rev-vdW-DF2//r2SCAN+rVV10 run on SiMe3(NHSiMe3) adsorbed on a free sheet of graphene, 0.77 intact molecules per nm² (remark: not checked against measurements) finished: adsorption energy (negative if bound) = -0.52 eV
LAK on r2SCAN geometries run on amorphous In2O3 (a-In2O3), In atom (bonded to 5 O; 3.96 Å from the defect) (the lower in coupling of 2 such) at an O vacancy (charge 0; the missing O was bonded to 3 In; nearest metals In at 1.9 Å, In at 2.4 Å, In at 3.1 Å, In at 3.7 Å and In at 3.8 Å) (remark: such values missed their lab check, which had only other elements; a learned potential made the glass; the structure isn't a minimum in HSE06; it may ionize in a larger cell; includes a lasting rearrangement of the glass) finished: ¹¹⁵In C_Q = 142 MHz